First-principles data

Formula  Functional  Formation energy by the RPA [eV per atom]  Cohesive energy by the RPA [eV per atom]  experiment
trigonal SbI3  the RPA on formation and cohesion (on r2SCAN's orbitals)  -0.33  1.90  formation enthalpy = -23 kcal/mol (BiI3 type, 298 K), cohesive energy = 1.73 eV per atom (heats of formation)